* CsHgInCl6 (P312): hybrid DFT (HSE06) elastic stiffness c33 19.97 GPa, elastic stiffness c44 5.28 GPa, isotropic Poisson ratio (VRH) 0.387, aggregate compressional wave velocity VP 2.657 km s⁻¹, isotropic aggregate VS 1.140 km s⁻¹, ΘD (elastic) 117.4 K
* TaTi3O8 (R-3): MACE-MPA-0 (machine-learned potential) frequency of the lowest Γ-point optical mode (negative values denote imaginary frequencies) -153.2 1/cm
* XeC2O4F2 (C2/m): HSE06+D3(BJ) atomic volume 18.2 Å³/atom
* Cu2CdSiSe4 (I-42m): DFT (PBEsol) frequency of the lowest Γ-point optical mode (negative values denote imaginary frequencies) 42.58 1/cm, photon energy at which the absorption coefficient reaches 10 μm⁻¹ 1.700 eV, 589 nm reflectivity 31.78 %, RI at 589 nm 3.344, 589 nm extinction coefficient 0.859, RI at 193 nm 2.030
* Heusler MnCo2Ge, +3% biaxial strain in the (001) plane: DFT (PBEsol) atomic orbital magnetic moment (most magnetic element) 0.015 Bohr magnetons, strain energy per atom 16.46 meV atom⁻¹, average in-plane stress (σxx + σyy)/2 (tensile > 0) 7.807 GPa
* Pb3GeSe4 (R-3m): DFT (r2SCAN) atomic volume 27.6 Å³/atom
* FeCo2In (P4/mmm): MACE-MPA-0 (machine-learned potential) K0 169 GPa
* Mg3HgTeSe3 (Ima2): RS-DDH calculated bandgap energy 1.98 eV